Simulation summary

LiPt2Sb (Fm-3m)
functional: r²SCAN, from the Fermi surface
average plasma frequency ωp: 6.47 eV

AlCY (Cmcm)
functional: r²SCAN, from the Fermi surface
average plasma frequency ωp: 2.72 eV

RbS8W4 (P-6m2)
functional: r²SCAN+rVV10, from the Fermi surface
average plasma frequency ωp: 1.86 eV

Ca2GaHg (Fm-3m)
functional: r²SCAN, from the Fermi surface
average plasma frequency ωp: 6.02 eV

AlGeNa (P4/nmm)
functional: r²SCAN+rVV10, from the Fermi surface
average plasma frequency ωp: 1.35 eV

Nb6SbSn (Pm-3)
functional: r²SCAN, from the Fermi surface
average plasma frequency ωp: 3.10 eV

KMnSe2 (I-4m2)
functional: r²SCAN, from the Fermi surface
average plasma frequency ωp: 2.41 eV

antiperovskite Fe3NRh (Pm-3m)
functional: r²SCAN, from the Fermi surface
average plasma frequency ωp: 3.35 eV

NbTe4 (P4/mcc)
functional: r²SCAN+rVV10, from the Fermi surface
average plasma frequency ωp: 2.36 eV

CGeMn3 (Pm-3m)
functional: r²SCAN, from the Fermi surface
average plasma frequency ωp: 2.77 eV

Ru3Rh3Ge8 (I-4)
functional: r²SCAN, from the Fermi surface
average plasma frequency ωp: 1.94 eV

BCMo2 (Cmcm)
functional: r²SCAN+rVV10, from the Fermi surface
average plasma frequency ωp: 4.87 eV

PaPtCd (P-62m)
functional: r²SCAN, from the Fermi surface
average plasma frequency ωp: 2.30 eV

Ba4Pd5Si3 (R3)
functional: r²SCAN, from the Fermi surface
average plasma frequency ωp: 2.24 eV

NbSbZr2 (I-42m)
functional: r²SCAN, from the Fermi surface
average plasma frequency ωp: 2.02 eV

AuCa (Pm-3m)
functional: r²SCAN, from the Fermi surface
average plasma frequency ωp: 7.09 eV